DFT results

gaseous HfCpMe2⁻, singlet, anion of: (cyclopentadienyl)dimethylhafnium | ωB97X-D3(BJ) | shortest center-to-ligand Hf-C distance 2.275 angstrom | maximum Hf–C distance (central atom to ligand) 2.591 angstrom | angle between two Hf–C bonds 122 ° | minimum C–Hf–Cp angle 114 ° | max ∠(C–Hf–Cp) 124 °
gaseous HfCpBr⁺, doublet, cation of: bromo(cyclopentadienyl)hafnium | ωB97X-D3(BJ) | shortest center-to-ligand Hf-C distance 2.361 angstrom | maximum Hf–C distance (central atom to ligand) 2.469 angstrom | r(Hf-Br) 2.429 angstrom | ∠Br–Hf–Cp 127 °